DFT results

formula  system  theory  remark  ¹⁷O quadrupole coupling constant (C_Q) [MHz]  quadrupolar asymmetry parameter η_Q
InGaZnO4 quenched into the amorphous state at 3 K ps⁻¹  O atom (bonded to 1 In, 1 Ga and 1 Zn; 2.96 Å from the defect) at interstitial H (charge +1; as a hydroxyl; nearest metals Zn at 2.4 Å, In at 2.6 Å, In at 2.7 Å, In at 2.8 Å and In at 2.8 Å)  r2SCAN  such values missed their lab check; a learned potential made the glass  5.41  0.74